DFT results

Formula; System; Method; Remark; Result
amorphous In-Zn oxide (In:Zn = 2:1); "In atom (bonded to 5 O; 3.66 Å from the defect) at an O vacancy (charge 0; the missing O was bonded to 3 In and 1 Zn; nearest metals In at 1.6 Å, In at 2.1 Å, In at 2.4 Å, Zn at 2.7 Å and In at 3.7 Å)"; LAK on r2SCAN geometries; "such values missed their lab check, which had only other elements; a learned potential made the glass; it may ionize in a larger cell"; quadrupole coupling C_Q of ¹¹⁵In 195 MHz
a-InGaO (In:Ga = 1:2); "In atom (bonded to 5 O; 3.35 Å from the defect) at interstitial H (charge +1; as a hydroxyl; nearest metals Ga at 2.4 Å, In at 2.6 Å, In at 2.7 Å, In at 2.9 Å and Ga at 3.1 Å)"; HSE06 on r2SCAN geometries; "such values missed their lab check, which had only other elements; a learned potential made the glass"; quadrupole coupling C_Q of ¹¹⁵In 370 MHz
amorphous In-Ga-Zn oxide (In:Ga:Zn = 2:1:2); "In atom (bonded to 6 O; 2.57 Å from the defect) at interstitial H (charge -1; as a hydroxyl; nearest metals In at 2.6 Å, In at 2.6 Å, Zn at 2.8 Å, In at 2.9 Å and Zn at 3.1 Å)"; HSE06 on r2SCAN geometries; "such values missed their lab check, which had only other elements; a learned potential made the glass; it may ionize in a larger cell; metals trap two of the electrons, and in HSE06 such forms are almost never as stable as charge +1"; quadrupole coupling C_Q of ¹¹⁵In -202 MHz
a-InGaO (In:Ga = 3:1); "In atom (neighbours O at 2.10, 2.13, 2.14, 2.22 and 2.24 Å; H at 1.97 Å; nearest metal In at 3.15 Å; 1.97 Å from the defect) at an O vacancy holding one H (charge +1; as H on metal; the missing O was bonded to 3 In; nearest metals In at 2.2 Å, In at 2.5 Å, In at 2.6 Å, In at 2.8 Å and Ga at 3.0 Å)"; HSE06 on r2SCAN geometries; "such values missed their lab check, which had only other elements; a learned potential made the glass"; "quadrupole coupling C_Q of ¹¹⁵In -94 MHz; field-gradient asymmetry η 0.82"
a-InGaO (In:Ga = 2:1); "In atom (bonded to 5 O; 3.94 Å from the defect) at an O vacancy holding one H (charge +1; as H on metal; the missing O was bonded to 2 In and 1 Ga; nearest metals In at 1.9 Å, Ga at 2.0 Å, In at 2.5 Å, In at 3.4 Å and In at 3.4 Å)"; LAK on r2SCAN geometries; "such values missed their lab check, which had only other elements; a learned potential made the glass"; quadrupole coupling C_Q of ¹¹⁵In 119 MHz
a-InGaO (In:Ga = 1:1); "In atom (bonded to 5 O; 3.89 Å from the defect) at an O vacancy holding one H (charge +1; as H on metal; the missing O was bonded to 3 Ga; nearest metals Ga at 1.7 Å, Ga at 2.0 Å, Ga at 2.3 Å, Ga at 3.3 Å and In at 3.5 Å)"; r2SCAN; "such values missed their lab check, which had only other elements; a learned potential made the glass"; "quadrupole coupling C_Q of ¹¹⁵In -277 MHz; field-gradient asymmetry η 0.09"
a-InZnO (In:Zn = 5:1); "In atom (bonded to 5 O and 1 H; to 5 O without the defect; 1.88 Å from the defect) at interstitial H (charge -1; as H on metal; nearest metals In at 1.9 Å, In at 1.9 Å, In at 3.1 Å, In at 3.3 Å and Zn at 3.4 Å)"; HSE06 on r2SCAN geometries; "such values missed their lab check, which had only other elements; a learned potential made the glass; usually not the lowest form at this charge"; quadrupole coupling C_Q of ¹¹⁵In -208 MHz
amorphous In2O3; "In atom (bonded to 6 O; 2.86 Å from the defect) at interstitial H (charge -1; as a hydroxyl; nearest metals In at 2.5 Å, In at 2.6 Å, In at 2.7 Å, In at 2.9 Å and In at 3.0 Å)"; r2SCAN; "such values missed their lab check, which had only other elements; a learned potential made the glass; it may ionize in a larger cell; metals trap two of the electrons, and in HSE06 such forms are almost never as stable as charge +1"; "quadrupole coupling C_Q of ¹¹⁵In -347 MHz; field-gradient asymmetry η 0.33"
In-Ga-Zn oxide (amorphous, 2:1:1 metal atomic ratio); "In atom (neighbours O at 2.13, 2.16, 2.17 and 2.28 Å; H at 1.75 Å; nearest metal Ga at 3.16 Å; 1.75 Å from the defect) at two interstitial H from a split H2 (charge 0; as one H on metal and a hydroxyl; the metals nearest to either H are In at 1.7 Å, Zn at 2.5 Å, Ga at 2.6 Å, In at 2.6 Å and Ga at 3.0 Å)"; LAK on r2SCAN geometries; "such values missed their lab check, which had only other elements; a learned potential made the glass; the structure isn't a minimum in HSE06"; "quadrupole coupling C_Q of ¹¹⁵In -317 MHz; field-gradient asymmetry η 0.69"
amorphous In-Zn oxide (In:Zn = 1:1); "In atom (bonded to 6 O; 3.86 Å from the defect) at an O vacancy (charge 0; the missing O was bonded to 3 In and 1 Zn; nearest metals Zn at 1.6 Å, In at 2.0 Å, In at 2.0 Å, In at 2.9 Å and In at 3.1 Å)"; r2SCAN; "such values missed their lab check, which had only other elements; a learned potential made the glass"; "quadrupole coupling C_Q of ¹¹⁵In 230 MHz; field-gradient asymmetry η 0.24"
amorphous In-Ga-Zn oxide (In:Ga:Zn = 4:1:1); "In atom (bonded to 6 O; 2.99 Å from the defect) at interstitial H (charge -1; as a hydroxyl; nearest metals In at 2.5 Å, In at 2.5 Å, Zn at 2.5 Å, In at 2.8 Å and In at 3.0 Å)"; r2SCAN; "such values missed their lab check, which had only other elements; a learned potential made the glass; metals trap two of the electrons, and in HSE06 such forms are almost never as stable as charge +1; includes a lasting rearrangement of the glass; the sign means little, as η is near 1"; "quadrupole coupling C_Q of ¹¹⁵In -111 MHz; field-gradient asymmetry η 0.92"
In-Ga-Zn oxide (amorphous, 2:1:3 metal atomic ratio); "In atom (bonded to 5 O; 3.57 Å from the defect) at an O vacancy with one H 2.2 Å away (charge -1; as H on metal; the missing O was bonded to 1 Ga and 2 Zn; the metals nearest to the vacant site are In at 1.6 Å, In at 1.8 Å, Ga at 2.5 Å, Zn at 2.6 Å and Zn at 3.2 Å)"; r2SCAN; "such values missed their lab check, which had only other elements; a learned potential made the glass; the structure isn't a minimum in HSE06; metals trap two of the electrons, and in HSE06 such forms are almost never as stable as charge +1; includes a lasting rearrangement of the glass"; "quadrupole coupling C_Q of ¹¹⁵In -263 MHz; field-gradient asymmetry η 0.85"
In-Ga-Zn oxide (amorphous, 10:1:1 metal atomic ratio); "In atom (bonded to 5 O; to 6 O without the defect; 2.96 Å from the defect) at interstitial H (charge -1; as a hydroxyl; nearest metals In at 2.3 Å, Zn at 2.4 Å, In at 2.5 Å, In at 2.7 Å and In at 2.9 Å)"; r2SCAN; "such values missed their lab check, which had only other elements; a learned potential made the glass; it may ionize in a larger cell; metals trap two of the electrons, and in HSE06 such forms are almost never as stable as charge +1; includes a lasting rearrangement of the glass"; "quadrupole coupling C_Q of ¹¹⁵In 136 MHz; field-gradient asymmetry η 0.77"
In-Ga-Zn oxide (amorphous, 3:1:1 metal atomic ratio); In atom (bonded to 5 O at 2.09 to 2.20 Å), pristine, quenched model 6; HSE06 on r2SCAN geometries; "such values missed their lab check, which had only other elements; a learned potential made the glass"; quadrupole coupling C_Q of ¹¹⁵In 317 MHz
amorphous InGaZnO4 of low density (5.53 g/cm³); "In atom (bonded to 6 O; 3.60 Å from the defect) at an O vacancy holding two H (charge 0; as two H on metals; the missing O was bonded to 3 In and 1 Ga; nearest metals Ga at 1.9 Å, In at 2.3 Å, In at 2.4 Å, In at 2.8 Å and Zn at 3.3 Å)"; HSE06 on r2SCAN geometries; "such values missed their lab check, which had only other elements; a learned potential made the glass; includes a lasting rearrangement of the glass; the sign means little, as η is near 1"; quadrupole coupling C_Q of ¹¹⁵In 228 MHz
amorphous In-Ga-Zn oxide (In:Ga:Zn = 5:1:6); In atom (bonded to 5 O at 2.00 to 2.39 Å), defect-free, quenched sample 7; r2SCAN; "such values missed their lab check, which had only other elements; a learned potential made the glass; the sign means little, as η is near 1"; "quadrupole coupling C_Q of ¹¹⁵In -395 MHz; field-gradient asymmetry η 0.96"